Simulation summary

When an O atom (bonded to 1 In and 2 Ga at 1.84 to 2.15 Å) in amorphous InGaZnO₄ quenched at 3 K/ps (pristine, quenched model 8) is calculated with r²SCAN (remark: such values missed their lab check; a learned potential made the glass), the ¹⁷O quadrupole coupling C_Q (eQV_zz/h) is 2.46 MHz and the quadrupolar asymmetry parameter η_Q is 0.16.